Calculated properties

Q: What does r2SCAN give for a (10-11)-oriented ZrTe surface (P-6m2, No. 187)?
A: The surface energy is 1.10 J/m2.

Task: estimate the PBEsol result for a (10-10)-oriented Ti3NbAl2 surface (P-3m1, No. 164).
Answer: surface energy 2.37 J/m2

Q: What does r2SCAN give for a (110)-oriented half-Heusler TiRhSb surface (F-43m, No. 216)?
A: The surface energy is 1.68 J/m2.

Q: What does r2SCAN give for a (100)-oriented Bi4Ta2O11 surface (P-1, No. 2)?
A: The surface energy is 0.55 J/m2.

Q: What does r2SCAN give for a (012)-oriented Hf2BeSi surface (P2_1/m, No. 11)?
A: The surface energy is 2.16 J/m2.

Task: estimate the r2SCAN result for a (103)-oriented ordered Na0.8Li0.2F surface (Immm, No. 71).
Answer: surface energy 0.46 J/m2

Task: estimate the r2SCAN result for a (001)-oriented Y2Se3 surface (Fddd, No. 70).
Answer: surface energy 0.52 J/m2

Task: estimate the r2SCAN result for a (001)-oriented Os2Sn3 surface (P-4c2, No. 116).
Answer: surface energy 1.66 J/m2

Q: What does r2SCAN give for the (10-17) surface of NaInO2 (R-3m)?
A: The surface energy is 0.92 J/m2.

Q: What does r2SCAN give for a (010)-oriented NdMg2FeO6 surface (Pc, No. 7)?
A: The surface energy is 1.29 J/m2.

Q: What does r2SCAN+rVV10 give for a (100)-oriented CdInSbTe surface (Pmn2_1, No. 31)?
A: The surface energy is 0.46 J/m2.

Task: estimate the r2SCAN result for a (10-1)-oriented Ca3Al2P4 surface (C2/c, No. 15).
Answer: surface energy 0.65 J/m2

Task: estimate the r2SCAN+rVV10 result for a (110)-oriented Rb2Pb2O3 surface (I2_13, No. 199) (remark: may be polar).
Answer: surface energy 0.58 J/m2

Q: What does r2SCAN give for a (100)-oriented Fe6GeB2 surface (Immm, No. 71)?
A: The surface energy is 2.06 J/m2.

Q: What does r2SCAN give for a (0001)-oriented KMgP surface (P6_3/mmc, No. 194) (remark: may be polar)?
A: The surface energy is 0.73 J/m2.

Q: What does r2SCAN give for a (10-14)-oriented SrAl2As2O7 surface (R32, No. 155)?
A: The surface energy is 0.95 J/m2.